1. Zr2CO [Pmma]: SevenNet-0 (machine-learned potential) incompressibility 163 GPa
2. CaMg₂H₆ [#123]: LDA (remark: without LO-TO splitting) highest Γ-point phonon frequency 1777 cm-1
3. YMoPb [#129]: r2SCAN (remark: without LO-TO splitting) highest Γ-point phonon frequency 215 cm-1
4. ZrRu₃B [#221]: PBEsol electron-phonon resistivity at 300 K 11.0 μΩ·cm
5. MoNi₆Zn [#123], lattice fixed to that of MoPd₆Zn: r2SCAN-L (remark: doubtful: the average over energy may be far from the value at the Fermi level itself, and can even change the other way) DOS within ~0.2 eV of EF 0.758 states/eV per atom
6. InAlPAs [#25], (001) biaxial strain, ε = +2%: HSE06 calculated band-gap energy 1.82 eV
7. Ag₅Al₃ [#65]: PBEsol lattice parameter along the a axis 6.721 angstrom, lattice constant b 12.45 angstrom, unit-cell parameter c 3.058 angstrom, density 8.049 g cm⁻³, average nearest-neighbour interatomic distance 2.712 angstrom
8. Mo6Ge2P [P-62m]: r2SCAN-L (remark: doubtful: it includes the strain energy of another functional's geometry) heat of formation -0.13 eV atom⁻¹
9. ScKTe₂ [#164]: HLE17 (remark: doubtful) average electron effective mass 1.10 m₀
10. InScAl₃N₅ [#160]: r2SCAN lattice parameter along the a axis 3.242 angstrom, unit-cell parameter c 40.21 angstrom, density 4.229 g cm⁻³, average nearest-neighbour interatomic distance 1.940 angstrom, shortest center-to-vertex distance in the Sc coordination polyhedron 2.030 angstrom, longest Sc bond length in the first coordination shell 2.134 angstrom
11. HgMoO₄ [#15]: HSE06 calculated minimum direct band gap 3.839 eV
12. Sc₂AlN₃ [#12], under +0.75% shear between [010] and [100]: r2SCAN lowest zone-center optical phonon frequency (negative if imaginary) 85.38 cm-1
13. IrGa₂ [#225]: vdW-DF-C09 DOS within ~0.2 eV of EF 0.430 states/eV per atom, Fermi velocity averaged over the Fermi surface 8.706 10⁵ m/s
14. Rb₂AgAuTe₂ [#187], lattice fixed to that of K₂AgAuTe₂: PBEsol (remark: without LO-TO splitting) highest Γ-point phonon frequency 157 cm-1
15. CNH6F [R3m], +1.5% biaxial strain in the (0001) plane, other dimensions held: HSE06+D3 lowest zone-center optical phonon frequency (negative if imaginary) 129.7 cm-1
16. InGa₂AlAs₄ [#12]: MACE-MPA-0 (machine-learned potential) (remark: without LO-TO splitting) highest Γ-point phonon frequency 214 cm-1